Crystal; Symmetry; System; measured; Method; Remark; Result
LaSi2TaO8; I-4m2; (100) surface, 6.9 Å slab; -; HSE06; -; ionization energy 8.34 eV
ordered W0.5Mo0.5O3; Imma; -; -; LDA; -; "lattice parameter a 7.470 angstrom; cell parameter along the b axis 7.471 angstrom; unit-cell edge length c 7.812 angstrom; ρ_calc 5.725 g/cm³; average nearest-neighbor distance 1.814 angstrom; mean bond length at the W site for 5-fold coordination 1.863 angstrom"
Cr; -; slab model of the (001) surface, ca. 10 Å thick, outermost chromium exchanged for cobalt; -; GGA-PBEsol; -; work function 4.46 eV
CaCuF4; I4/mcm; neutral F vacancy, 24-atom cell; -; r²SCAN; doubtful: the moment doesn't fit the electron count, so bands are partly filled on this k-mesh; "computed max. energy gap near EF 2.488 eV; computed occupied-unoccupied gap 0.000 eV"
Hf3Zr2N5; C2/m; (100) surface, 18.6 Å film; -; PET-MAD-S 1.6 (machine-learned potential); -; surface energy per unit area 2.60 J/m2
InGaSb2; P3m1; (11-20) surface, 9.1 Å film; -; HSE06; -; E_vac − E_CBM 3.65 eV
Ta3SiGe5; C2; -; -; GGA-PBE; -; D(E) averaged from about 0.4 eV below to about 0.4 eV above EF 0.313 states/eV per atom
Al2O3; R-3; (11-20) surface, 9.6 Å slab; Al2O3 (phase not stated): mean surface energy = 0.905 J/m² (polycrystal); GGA-PBEsol; -; surface energy per unit area 1.88 J/m2
AuCu3Sn4; P-3m1; -; -; MACE-MPA-0 (machine-learned potential); -; atomic volume 20.5 Å^3/atom
WCo; P-6m2; (11-20) surface, 4.0 Å slab; -; r²SCAN; -; magnetic moment 0.83 μ_B/atom
Cs2SiF6; Fm-3m; (110) surface, 9.4 Å slab; -; vdW-DF2; -; ionization energy 8.14 eV
rock-salt ScSb; Fm-3m; (001) surface, 11.8 Å slab; -; WC; -; D(E) averaged from about 0.2 eV below to about 0.2 eV above EF 0.177 states/eV per atom
ScAlMgO4; R3m; -; -; r²SCAN; -; computed band-gap energy 5.05 eV
Pb2SSe; R-3m; (11-20) surface, 4.3 Å film; -; GGA-PBE; -; ionization energy 4.83 eV
BaCdSbF; P4/nmm; (100) surface, 7.0 Å slab; -; HSE06@PBE; -; E_vac − E_CBM 2.61 eV
Sn3SeTe2; P-3m1; (10-10) surface, 15.1 Å film; -; GGA-PBEsol; -; E_vac − E_CBM 4.16 eV